DFT results

* triclinic magnesium pyrovanadate, holes: HSE06 + SOC (remark: The holes are so heavy that they may hop rather than move in bands, which the calculation assumes) thermoelectric power at 300 K and a carrier density of 1e+18 cm⁻³ 715 μV K⁻¹, thermoelectric power at 300 K and a carrier density of 1e+19 cm⁻³ 517 μV K⁻¹, thermoelectric power at 300 K and a carrier density of 1e+20 cm⁻³ 324 μV K⁻¹, thermoelectric power at 300 K and a carrier density of 1e+21 cm⁻³ 151 μV K⁻¹